DFT results

According to PET-OMat-S (machine-learned potential), TiAl3-type Ga3Nb (-0.8% [001] uniaxial strain) (remark: without LO-TO splitting) has a highest zone-center phonon frequency of 236 cm-1.
According to PBEsol, Al4AuCu (I422) (remark: without LO-TO splitting) has a highest zone-center phonon frequency of 303 cm-1.
According to HSE06, ScIn3GaN5 (R3m) (-0.75% biaxial strain in the (0001) plane) (remark: without LO-TO splitting) has a highest zone-center phonon frequency of 707 cm-1.
According to r2SCAN, Ni3Rh2 (Immm) (biaxial ε_∥ = -1%, (100) plane) (remark: without LO-TO splitting) has a highest zone-center phonon frequency of 253 cm-1.
At the PBEsol level, AgCu3Ni (Imm2) (biaxial ε_∥ = +1.5%, (001) plane) (remark: without LO-TO splitting) shows a highest zone-center phonon frequency of 246 cm-1.
At the r2SCAN level, RbK2P (Fm-3m) (remark: without LO-TO splitting) shows a highest zone-center phonon frequency of 139 cm-1.
At the r2SCAN level, Al2Fe7 (P-3m1) (P = 6 GPa) (remark: without LO-TO splitting) shows a highest zone-center phonon frequency of 372 cm-1.
According to r2SCAN, AlHfO6Sr2 (Fm-3m) (remark: without LO-TO splitting) has a highest zone-center phonon frequency of 813 cm-1.